First-principles data

compound & space group & case & functional & remark & E$_{surf}$ [J m⁻²] \\
\hline
Zr$_{3}$Se(231) surface & P4$_{2}$/n & - & DFT (r2SCAN) & - & 1.51 \\
Li$_{6}$TlSn$_{8}$Br$_{24}$($\bar{1}$11) surface & P$\bar{1}$ & - & DFT (r2SCAN) & - & 0.12 \\
Ti3AgAu2Al3 & Cmcm & (111) surface & DFT (r2SCAN) & - & 1.32 \\
Mo$_{3}$B$_{2}$(110) surface & P4/mbm & - & DFT (r2SCAN) & - & 3.20 \\
Ni$_{5}$B$_{3}$(102) surface & I4/mcm & no spin & DFT (r2SCAN) & - & 2.18 \\
MnFe$_{2}$Co(101) surface & I4/mmm & - & DFT (r2SCAN) & - & 2.50 \\
VRe2N2 & P63/mmc & (0001) surface & DFT (r2SCAN) & - & 2.64 \\
Tl$_{4}$Hf$_{5}$O$_{12}$(0001) surface & P$\bar{3}$ & - & r2SCAN+rVV10 & - & 0.21 \\
NdOsB4 & Pbam & (041) surface & DFT (r2SCAN) & - & 2.14 \\
Ag$_{16}$PbMg$_{7}$Ge$_{8}$Se$_{32}$(010) surface & P1 & - & DFT (r2SCAN) & may be polar & 0.42 \\
K$_{2}$Br(10$\bar{1}$3) surface & P6$_{3}$/mmc & - & r2SCAN+rVV10 & - & 0.19 \\
CrTiO5 & Cc & (22-1) surface, no spin & DFT (r2SCAN) & - & 0.45 \\
MgZnTe$_{2}$(112) surface & P$\bar{4}$m2 & - & DFT (r2SCAN) & - & 0.34 \\
YHf2VO8 & I-42m & (110) surface & DFT (r2SCAN) & - & 1.46 \\
Y$_{8}$MgCd$_{3}$Se$_{16}$(210) surface & P$\bar{4}$m2 & - & r2SCAN+rVV10 & - & 0.75 \\
La3Zn3As3N2 & Pmmn & (310) surface & r2SCAN+rVV10 & - & 0.89 \\